DFT results

Calculations on an O atom (bonded to 1 In, 1 Ga and 1 Zn; 2.70 Å from the defect) (the lower in shift of 2 such) at an O vacancy holding one H (charge -1; as H on metal; the missing O was bonded to 1 In and 2 Ga; nearest metals Ga at 1.6 Å, Ga at 1.8 Å, In at 2.3 Å, Zn at 3.2 Å and Zn at 3.2 Å) in amorphous InGaZnO4 of low density (4.75 g/cm³) with r2SCAN meta-GGA (remark: not checked against measurements; a learned potential made the glass; metals trap two of the electrons, and in HSE06 such forms are almost never as stable as charge +1; without the cell's charged background, about 0.2 eV higher per unit of positive charge; with the core hole its sign may differ) yield an initial-state O 1s core-level shift (CLS) from the mean O binding energy in the defect-free film of -0.20 eV and an initial-state contribution to the O 1s binding energy shift, referenced to the same atom with no defect present of 0.09 eV.